First-principles data

r2SCAN gives In2Ti [Cmmm, no. 65] a D(E) averaged from about 0.2 eV below to about 0.2 eV above E_F of 0.466 states/eV per atom. PBEsol predicts that Fe6Ga [C2/m] has a calculated band gap of 0.0 eV. MACE-MPA-0 (machine-learned potential) predicts that AuPSr [I-4m2, no. 119] has a G_H of 25.59 GPa, a polycrystalline Young's modulus (Hill) of 67.09 GPa, a c11 of 95.81 GPa, a c12 of 31.65 GPa, a c13 of 43.03 GPa and a c33 of 108.1 GPa. MS-PBEl predicts that a neutral Pd-on-Au antisite defect in AuPd6Zn [P4/mmm, no. 123] (supercell size: 32 atoms, reference: pure elements) (remark: doubtful: it includes the strain energy of another functional's geometry) has a formation energy E_f of 0.2 eV. RPA@r2SCAN gives B4IrPt [Pmm2, no. 25] an energy relative to the composition-weighted average of IrB2 and PtB2 in their Pmmn forms of 20.27 meV per atom. r2SCAN predicts that the (10-10) facet of AsHfMo [P-62m, no. 189] (thickness t = 18.3 Å) has a D(E) averaged from about 0.2 eV below to about 0.2 eV above E_F of 0.487 states/eV per atom. PBEsol predicts that the (001) surface of Li2SnF6 [P42/mnm] (18.4 Å film) has a conduction band minimum below the vacuum level of 3.5 eV. mTASK predicts that a neutral vacant Sr site in Mg2Sn4Sr [P-1, no. 2] (28 atoms/cell) has a D(E) averaged from about 0.4 eV below to about 0.4 eV above E_F of 0.277 states/eV per atom.